MoPt2Ni (P4/mmm, #123) | PBEsol | elastic tensor component C12: 234.7 GPa | elastic tensor component C13: 204.8 GPa | elastic tensor component C33: 388.1 GPa | elastic tensor component C44: 104.3 GPa | maximum local spin moment: 0.812 μ_B | Hill-averaged Poisson ratio: 0.330
RbLiZnF6 (P312) | WC | elastic tensor component C12: 25.89 GPa
TiCd2 (P6/mmm, #191) | PBEsol | elastic tensor component C12: 80.62 GPa | elastic tensor component C13: 46.20 GPa | elastic tensor component C33: 166.5 GPa | elastic tensor component C44: 40.08 GPa | maximum local spin moment: 0.107 μ_B | Drude plasma energy ħω_p averaged over directions: 3.759 eV
RhCu (Pm-3m) | rVV10 | elastic tensor component C12: 170.6 GPa | elastic tensor component C44: 121.2 GPa | maximum local spin moment: 0.879 μ_B | Hill-averaged Poisson ratio: 0.381
TaVMoCu (F-43m, #216) | PBEsol | elastic tensor component C12: 197.5 GPa | elastic tensor component C44: 64.00 GPa | maximum local spin moment: 0.195 μ_B | Drude plasma energy ħω_p averaged over directions: 4.200 eV | directionally averaged resistivity–mean free path product: 8.256 10⁻¹⁶ Ω m² | Hill-averaged Poisson ratio: 0.412
HfCo2Ag (P4/mmm, #123) | PBEsol | elastic tensor component C12: 121.3 GPa | elastic tensor component C13: 152.5 GPa | elastic tensor component C33: 257.2 GPa | elastic tensor component C44: 125.5 GPa | maximum local spin moment: 0.531 μ_B | Hill-averaged Poisson ratio: 0.287
NbCo2Ni (P4/mmm) | PBEsol | elastic tensor component C12: 168.5 GPa | elastic tensor component C13: 192.5 GPa | elastic tensor component C33: 365.5 GPa | elastic tensor component C44: 164.4 GPa | maximum local spin moment: 0.401 μ_B | Hill-averaged Poisson ratio: 0.275
MnTe2 (P-3m1, #164) | rVV10 | elastic tensor component C12: 20.94 GPa | elastic tensor component C13: 26.76 GPa | elastic tensor component C33: 42.87 GPa | elastic tensor component C44: 12.37 GPa | maximum local spin moment: 3.321 μ_B | Hill-averaged Poisson ratio: 0.320; vs experiment: MnTe2 (cubic, Pa-3): ordered moment 5 μB (for Mn, 4.2 K)
WFeCoSi (F-43m, #216) | PBEsol | elastic tensor component C12: 252.2 GPa | elastic tensor component C44: 110.6 GPa | maximum local spin moment: 1.238 μ_B | Hill-averaged Poisson ratio: 0.392 | longitudinal sound velocity vl (polycrystalline): 5.563 km s⁻¹ | polycrystalline shear wave velocity: 2.343 km s⁻¹
Fe2CoPb (F-43m, #216) | BEEF-vdW | elastic tensor component C12: 107.7 GPa | elastic tensor component C44: 65.09 GPa | maximum local spin moment: 2.788 μ_B | Hill-averaged Poisson ratio: 0.355 | longitudinal sound velocity vl (polycrystalline): 3.964 km s⁻¹ | polycrystalline shear wave velocity: 1.879 km s⁻¹
CrAu3 (Pm-3m, #221) | AM05 | elastic tensor component C12: 145.0 GPa | elastic tensor component C44: 39.80 GPa | maximum local spin moment: 3.665 μ_B | Hill-averaged Poisson ratio: 0.420 | longitudinal sound velocity vl (polycrystalline): 3.416 km s⁻¹ | polycrystalline shear wave velocity: 1.270 km s⁻¹
FeNi2Ag (R-3m, #166) | PBEsol | elastic tensor component C12: 130.9 GPa | elastic tensor component C13: 111.2 GPa | elastic tensor component C33: 303.2 GPa | elastic tensor component C44: 52.82 GPa | maximum local spin moment: 2.678 μ_B | Hill-averaged Poisson ratio: 0.337